Crystal	Method	Remark	Result
the Σ9 (221)[1-10] symmetric tilt grain boundary in diamond-cubic Si	DFT (r2SCAN)	-	largest interstitial void radius, measured to the nearest nucleus 2.63 Å
symmetric Σ17 (410) [001] tilt grain boundary in face-centered cubic rhodium	DFT (r2SCAN)	-	largest interstitial void radius, measured to the nearest nucleus 2.14 Å
Σ33 (225)[1-10] symmetric tilt grain boundary in rock-salt MgO	DFT (r2SCAN)	-	largest interstitial void radius, measured to the nearest nucleus 2.45 Å
θ-CuAl₂ (2̄ 0 1)/(9̄ 1 2) 45° asymmetric GB	DFT (r2SCAN)	-	largest interstitial void radius (void center to nearest nucleus) 2.14 Å
Σ5 (001) twist grain boundary in fluorite NiSi2	DFT (r2SCAN)	a lower structure may exist	largest interstitial void radius, measured to the nearest nucleus 2.56 Å
Σ7 (21-30)[0001] symmetric tilt grain boundary in hcp Ru	DFT (r2SCAN)	-	largest interstitial void radius, measured to the nearest nucleus 2.02 Å
Σ3 [11̄0] (110)/(114) ATGB in rocksalt TiC	DFT (r2SCAN)	may depend on the cell's size	largest interstitial void radius, measured to the nearest nucleus 1.98 Å
Σ85 (760)[001] symmetric tilt grain boundary in fcc Ir	DFT (r2SCAN)	a lower structure may exist; may depend on the cell's size	largest interstitial void radius, measured to the nearest nucleus 2.05 Å
(301)[010] symmetrical tilt grain boundary in C11b MoSi₂	DFT (r2SCAN)	-	largest interstitial void radius, measured to the nearest nucleus 2.11 Å
Σ79 (11 1 6)[11-2] symmetric tilt grain boundary in bcc Mo	DFT (r2SCAN)	-	largest interstitial void radius, measured to the nearest nucleus 2.24 Å
(325̄4) twin boundary in WC-type MoP	DFT (r2SCAN)	-	largest interstitial void radius, measured to the nearest nucleus 2.30 Å
extrinsic stacking fault on (1 1 1) with displacement vector 1/6[1 1 -2] on each of two planes in fcc Al	DFT (r2SCAN)	-	largest interstitial void radius (void center to nearest nucleus) 2.00 Å